First-principles data

Compound & Method & Remark & Result \\
\hline
W(110) [Im$\bar{3}$m]/rhombohedral PtCoO$_{2}$(01$\bar{1}$2) & r2SCAN+rVV10 & - & work of separation 3.94 J/m²; shortest distance across 2.00 Å; contact potential 0.0345 eV \\
cubic YH$_{2}$(110)/cubic MgO(100) & r2SCAN+rVV10 & this method failed a lab check: work of separation & work of separation 0.824 J/m² \\
Fm-3m Pt(111) on Pm-3n Nb3Ge(110), fit 2 & r2SCAN+rVV10 & - & work of separation 6.17 J/m²; shortest distance across 2.55 Å; contact potential 2.09 eV \\
rhombohedral NaErS$_{2}$(0001)/rhombohedral TlErS$_{2}$(0001) & r2SCAN+rVV10 & - & work of separation 0.875 J/m²; shortest distance across 3.02 Å; interface dipole -1.56 eV \\
cubic BN(110)/orthorhombic PbZrO$_{3}$(100) & r2SCAN+rVV10 & - & work of separation 0.639 J/m²; shortest distance across 1.42 Å; interface dipole 0.630 eV \\
orthorhombic ScAlN$_{2}$(010) [wurtzite (10-10)]/tetragonal CuInSe$_{2}$(110), lattice match 2 & r2SCAN+rVV10 & - & work of separation 1.30 J/m²; shortest distance across 1.89 Å; interface dipole -1.89 eV \\
rhombohedral SrZrN$_{2}$(10$\bar{1}$4)/monoclinic ScTaO$_{4}$(010) & r2SCAN+rVV10 & - & work of separation 1.40 J/m²; shortest distance across 2.16 Å; interface dipole -1.87 eV \\
tetragonal BiOF(001)/tetragonal WO$_{3}$(001) & r2SCAN+rVV10 & - & work of separation 0.296 J/m²; shortest distance across 2.67 Å; interface dipole 0.155 eV \\
R-3 MgTiO3(10-14) on Ia-3 Lu2O3(110) & r2SCAN+rVV10 & - & work of separation 1.67 J/m²; shortest distance across 1.87 Å; interface dipole 1.52 eV \\
cubic Ti$_{3}$InN(100)/cubic PrHg(100) & r2SCAN+rVV10 & - & work of separation 2.30 J/m²; shortest distance across 2.51 Å; contact potential 0.603 eV \\
cubic BaMoO$_{3}$(110)/cubic SiGe(110) & r2SCAN+rVV10 & this method failed a lab check: work of separation & work of separation 1.97 J/m² \\
cubic CsCl(100)/tetragonal Pb$_{2}$ZrTiO$_{6}$(110) [perovskite (100)] & r2SCAN+rVV10 & - & work of separation 0.555 J/m²; shortest distance across 2.62 Å; interface dipole 0.0131 eV \\